Simulation summary

DFT-r2SCAN predicts that Yb4Hf3O12 (P-1) has a 5d-projected electron count per Yb site in the occupied bands of 1.1, an occupied Yb 5d band centre relative to the VBM of -3.33 eV, a 4f-projected electron count per Yb site in the occupied bands of 13.1, an occupied Yb 4f band centre relative to the VBM of -1.34 eV, a 5d-projected electron count per Hf site in the occupied bands of 1.7 and an occupied Hf 5d band centre relative to the VBM of -3.67 eV. DFT-r2SCAN gives NiIr2Pd (R-3m) a 3d-projected electron count per Ni site in the occupied bands of 8.7, an occupied Ni 3d band center relative to the Fermi level of -2.16 eV, a 5d-projected electron count per Ir site in the occupied bands of 7.9, an occupied Ir 5d band center relative to the Fermi level of -3.49 eV, a 4d-projected electron count per Pd site in the occupied bands of 9.2 and an occupied Pd 4d band center relative to the Fermi level of -3.23 eV. DFT-r2SCAN predicts that Nb6NiCu (I4/mmm) has a 4d-projected electron count per Nb site in the occupied bands of 4.3, an occupied Nb 4d band center relative to the Fermi level of -2.00 eV, a 3d-projected electron count per Ni site in the occupied bands of 8.7, an occupied Ni 3d band center relative to the Fermi level of -2.09 eV, a 3d-projected electron count per Cu site in the occupied bands of 9.6 and an occupied Cu 3d band center relative to the Fermi level of -3.46 eV. DFT-r2SCAN gives ordered MnAs0.5P0.5 (Pmmn) a 3p-projected electron count per P site in the occupied bands of 4.1 and an occupied P 3p band center relative to the Fermi level of -4.11 eV. DFT-r2SCAN predicts that Cs2LiIr(CN)6 (Fm-3m) has a 2p-projected electron count per N site in the occupied bands of 3.6 and an occupied N 2p band centre relative to the VBM of -2.10 eV. r2SCAN+rVV10 predicts that C11H13N3O8 (P-1) has a 2p-projected electron count per C site in the occupied bands of 2.4, an occupied C 2p band centre relative to the VBM of -5.38 eV, a 1s-projected electron count per H site in the occupied bands of 0.6, an occupied H 1s band centre relative to the VBM of -6.16 eV, a 2p-projected electron count per O site in the occupied bands of 4.7 and an occupied O 2p band centre relative to the VBM of -3.70 eV. DFT-r2SCAN predicts that Ba2Au4Zn3Al (P-4m2) has a 3p-projected electron count per Al site in the occupied bands of 2.8 and an occupied Al 3p band center relative to the Fermi level of -2.68 eV. DFT-r2SCAN predicts that LaZn2AsN (Cmcm) has a 4s-projected electron count per As site in the occupied bands of 1.7, an occupied As 4s band center relative to the Fermi level of -12.00 eV, a 4p-projected electron count per As site in the occupied bands of 4.2, an occupied As 4p band center relative to the Fermi level of -4.22 eV, a 2p-projected electron count per N site in the occupied bands of 4.4 and an occupied N 2p band center relative to the Fermi level of -3.56 eV.